Computed values

Mg2IrAl3 [P63/mmc], neutral Al-on-Mg antisite, 36-atom cell; DFT-PBEsol; near-Fermi-level density of states (DOS, window half-width ≈ 0.4 eV) 0.390 states/eV per atom
titanium ruthenium silicide (TiRu6Si5) [C2/m], neutral Va_{Ru} (next to 6 Ru, 7 Si and 1 Ti), 36-atom cell; r²SCAN+SOC; near-Fermi-level density of states (DOS, window half-width ≈ 0.4 eV) 0.194 states/eV per atom
Ta10Ge5Si [F222], neutral Va_{Ta} (11-fold site), 32-atom cell; HSEsol; near-Fermi-level density of states (DOS, window half-width ≈ 0.4 eV) 0.266 states/eV per atom
calcium iridium oxide (Ca2Ir3O8) [R-3m]; SG4; near-Fermi-level density of states (DOS, window half-width ≈ 0.4 eV) 0.550 states/eV per atom
Ba3Bi4O12 [Im-3]; rev-vdW-DF2; near-Fermi-level density of states (DOS, window half-width ≈ 0.4 eV) 0.090 states/eV per atom
Ba4Sn3SiGe4 [P1]; DFT-PBEsol; near-Fermi-level density of states (DOS, window half-width ≈ 0.4 eV) 0.219 states/eV per atom; formation energy referenced to the P2/c phases of BaSiGe and BaSnGe 9.578 meV atom⁻¹
intermetallic Ca5AuZn4 [P4/mmm], Sr_{Ca} (site 2 of 3), 20% Sr; DFT-HSE06; near-Fermi-level density of states (DOS, window half-width ≈ 0.4 eV) 0.592 states/eV per atom
HfTiRh6 [P4/mmm], Na substituting for Hf, 1 in 4; DFT-PBEsol; near-Fermi-level density of states (DOS, window half-width ≈ 0.4 eV) 0.928 states/eV per atom